DFT results

At the HSE level, a near-interface V_O at the 4H-SiC(11̄00)/SiO₂ interface (interface 2, depth 2.6 Å into a-SiO₂, 2 silicon neighbors) (remark: one site in one model; this method missed its lab check) shows an isotropic Si-29 hyperfine coupling of the atom with the most spin (charge state +1) of -209.1 MHz.